DFT results

When an O atom (neighbours In at 2.16 Å (which has 6 O), In at 2.18 Å (6 O), In at 2.19 Å (6 O); 3.76 Å from the defect) at an O vacancy (charge 0; the missing O was bonded to 2 Ga and 1 Zn; nearest metals Zn at 1.4 Å, Ga at 1.6 Å, Ga at 2.6 Å, Ga at 3.2 Å and Zn at 3.5 Å) in amorphous InGaZnO₄ quenched at 3 K/ps (1 eV broadening, energy scale calibrated to ZnO's measured peak) is calculated with r²SCAN with half a core hole (remark: not checked against measurements; a learned potential made the glass), the O K-edge absorption cross section at the 1st of 3 peaks is 1.21 Mb, the σ_abs at O K-edge peak 2 of 3 is 0.92 Mb and the O K-edge XANES peak cross-section (peak 3 of 3) is 0.82 Mb.